With mBJ, we obtain for B2NAs [P-6m2] a conduction-band effective mass of 0.15 m_e.
With PET-MAD-S 1.6 (machine-learned potential), we obtain for Al2NAs [Pmn21] (uniaxial strain ∥ [100]: -1%) an atomic volume of 15.4 Å³ per atom.
Calculations on hcp nickel [P63/mmc] (uniaxial strain ∥ [1-100]: +1.6%) with GGA-PBEsol yield an electronic DOS in a window of about ±0.2 eV centered on the Fermi energy of 2.034 states/eV per atom, a spin polarisation near the Fermi level of -83.41 %, a max. atomic spin moment ms of 0.644 μ_B, a strain energy Es of 2.278 meV atom⁻¹ and a uniaxial stress (tension positive) of 4.224 GPa. Measurements on unstrained Ni (fcc, Fm-3m) find an ordered moment of 0.6 μB (for Ni, 0 K, neutron diffraction).
With DFT-LDA, we obtain for CaLaAlO4 [I4mm] a reciprocal of the direction-averaged inverse hole effective mass of 1.354 m_e.